Calculated properties

Sb on Si's site near the interface of nitrided SiO2 on the polar faces of 4H-SiC, 3.1 Å into the 4H-SiC from interface 1, the Si face, (0001), of 4H-SiC against nitrided SiO2
functional: HISS
remark: one site in one model; shallow levels aren't counted
stable charge state at the VBM of 4H-SiC: 1 e
stable charge state at the CBM of 4H-SiC: -1 e